Computed values

| Crystal | Space group | System | Functional | Remark | Result | lab value |
|---|---|---|---|---|---|---|
| Cd3S2Se | I4/mmm | As substituting for S, 25% As | r2SCAN+rVV10 | - | DOS within ~0.4 eV of E_F 0.292 states/eV per atom | - |
| elemental iron | Cmcm, #63 | - | PBEsol | doubtful | DOS within ~0.4 eV of E_F 1.268 states/eV per atom; direction-averaged Drude plasma frequency 7.057 eV; directionally averaged resistivity–mean free path product 4.081 10⁻¹⁶ Ω m² | Fe (Im-3m): plasma energy 4.1 eV |
| HfZrTi2N4 | Pmm2, #25 | - | PBEsol | - | DOS within ~0.4 eV of E_F 0.284 states/eV per atom | - |
| MgIn2 | C2/m, #12 | neutral vacancy on the magnesium sublattice, 27-site supercell | LDA | - | DOS within ~0.4 eV of E_F 0.424 states/eV per atom | - |
| L12 Cu3Pt | - | gold-for-copper substitution, 1/24 substitution | PBE | - | DOS within ~0.4 eV of E_F 0.407 states/eV per atom | - |
| fluorite-type Al2Cu | Fm-3m | Ge substituting for Al, 25% Ge | r2SCAN | - | DOS within ~0.4 eV of E_F 0.249 states/eV per atom | - |
| cobalt metastannate | R32, #155 | - | PBE | doubtful | DOS within ~0.4 eV of E_F 0.454 states/eV per atom; spin polarization P close to the Fermi level -93.86 % | - |
| thiospinel CuCr4FeS8 | - | phosphorus-for-sulfur substitution (next to 3 Cr and 1 Cu), x_P = 12.5% | r2SCAN | not the ground state | DOS within ~0.4 eV of E_F 0.370 states/eV per atom; spin polarization P close to the Fermi level -4.70 %; total spin moment per cell 14.22 μB; largest local magnetic moment (spin contribution) 3.277 μB | - |
| A15 Nb3Ga | Pm-3n | - | r2SCAN | - | DOS within ~0.4 eV of E_F 1.183 states/eV per atom | - |
| Au3Cu | Cmmm, #65 | platinum-for-copper substitution, x_Pt = 12.5% | optB86b-vdW | - | DOS within ~0.4 eV of E_F 0.288 states/eV per atom | - |
| Cr3Fe3Ir2 | P-6m2, #187 | nickel-for-iron substitution, 1/9 substitution | LDA | - | DOS within ~0.4 eV of E_F 1.046 states/eV per atom | - |
| Ru6Ga5Al | Pmmm | Cu substituting for Ru (next to 8 Ga), 8.33% Cu | PBE | - | DOS within ~0.4 eV of E_F 0.657 states/eV per atom | - |